Simulation summary

- CsPbClF2 (space group P4/mbm, no. 127): r²SCAN+rVV10 average volume per atom 26 Å³ per atom
- Eu2Bi2S5 (space group P-3m1, no. 164): r²SCAN+rVV10 ΔE_f -1.3 eV/atom
- LaOsIrP (space group P4/nmm, no. 129): DFT (r2SCAN) calculated density 11.63 g/cm^3, cohesive energy (E_coh) 6.11 eV/atom, density of states at the Fermi energy 0.64 per eV per atom
- CuMnF4 (space group P1, no. 1): r²SCAN+U ΔE_f -2.4 eV/atom
- LiPbF3 (space group R-3, no. 148): r²SCAN+rVV10 net magnetization 0.0 μB/atom
- GdAlI (space group P-3m1, no. 164): r²SCAN+rVV10 theoretical bandgap energy 0.0 eV
- AuSe2Cl (space group Cmcm, no. 63): hybrid DFT (HSE06) theoretical bandgap energy 0.0 eV
- KTiVO5 (space group P2_1/c, no. 14): r²SCAN+rVV10 calculated density 3.39 g/cm^3, energy above the convex hull of competing phases 41 meV atom⁻¹, cohesive energy (E_coh) 5.96 eV/atom